DFT results

Q: What does DFT-r2SCAN give for Pd2PtRhSn2 (Pmc21)?
A: The nearest-neighbour Pt–Sn distance is 2.65 Å, the nearest-neighbour Rh–Sn distance is 2.67 Å and the nearest-neighbour Pd–Sn distance is 2.70 Å.

Q: What does DFT-r2SCAN give for Sc4Co3In16 (P4/mmm)?
A: The nearest-neighbour Co–In distance is 2.46 Å, the dNN(In–In) is 2.87 Å and the nearest-neighbour Sc–In distance is 3.13 Å.

Task: estimate the DFT-r2SCAN result for CaIn2Pt2 (P21/m).
Answer: nearest-neighbour Pt–In distance 2.64 Å and nearest-neighbour Ca–Pt distance 2.95 Å

Q: What does DFT-r2SCAN give for CrH6MgNa2 (P4/mmm)?
A: The nearest-neighbour Cr–H distance is 1.77 Å, the nearest-neighbour Mg–H distance is 1.89 Å and the nearest-neighbour Na–H distance is 2.58 Å.

Task: estimate the DFT-r2SCAN result for InO13Pb4Sb3 (R3m).
Answer: nearest-neighbour Sb–O distance 1.95 Å, nearest-neighbour In–O distance 2.15 Å and nearest-neighbour Pb–O distance 2.27 Å

Task: estimate the DFT-r2SCAN result for IrLuO6Ra2 (Fm-3m).
Answer: nearest-neighbour Ir–O distance 1.99 Å, nearest-neighbour Lu–O distance 2.20 Å and nearest-neighbour Ra–O distance 2.96 Å

Q: What does DFT-r2SCAN give for CuF5Pu (C2/c)?
A: The nearest-neighbour Cu–F distance is 1.93 Å and the nearest-neighbour Pu–F distance is 2.21 Å.

Task: estimate the r²SCAN+rVV10 result for K3NdAs2S8 (C2/c).
Answer: nearest-neighbour As–S distance 2.13 Å, nearest-neighbour Nd–S distance 2.86 Å and nearest-neighbour K–S distance 3.12 Å